formula  space group  theory  remark  calculated E_gap [eV]  observed
BaInAlTe4  P4/nbm  HSE06  -  1.66  -
Ca2MgIn8  P4/mmm  r2SCAN  -  0.00  -
KAg2AsSe4  I222  HSE06  -  0.47  -
Ag3SnTe3  R-3  r²SCAN+rVV10  -  0.00  -
InAl2N3  Cmc21  QSGW  -  4.64  -
Mg2SnGeN4  Pc  HSE06  -  3.10  -
neodymium orthoferrite perovskite  -  r2SCAN  4f levels left out  1.69  optical gap = 2.06 eV (orthorhombic)
Hg3ZnS4  P-43m  r²SCAN+rVV10  -  0.40  -
Sc2In2S  R-3m  HSE06  -  0.00  -
indium phosphide  -  QSGW  -  1.81  band gap = 1.34 eV (298 K)
barium digermanate  Cmce  HSE06  -  3.96  -
CsAlTe3  P21/c  HSE06  -  2.12  -
CaZrTeO6  P312  HSE06  -  4.57  -
Zn4TeSe3  I-42m  HSE06  -  2.29  -
MgIn2SnN4  I-42m  HSE06  -  1.31  -
Cs2K4Zn2O5  C2/m  HSE06  -  3.14  -